We ran rev-vdW-DF2 on Pt3TeS3Se2 in P3m1 ((0001) plane strained biaxially by -3%) and found that its mean atomic volume is 19.8 A^3/atom.
We ran r2SCAN on Mg3HfTi2Ag6 in Cmmm (ε_[100] = -1%, uniaxial) and found that its density of states within about 0.4 eV of the Fermi energy is 0.562 states/eV per atom, its electron spin polarization in an energy window around EF is 19.51 %, its largest local spin magnetic moment μ_spin is 1.135 μ_B, its E_strain is 0.343 meV atom⁻¹ and its σ (uniaxial, tension positive) is -0.595 GPa.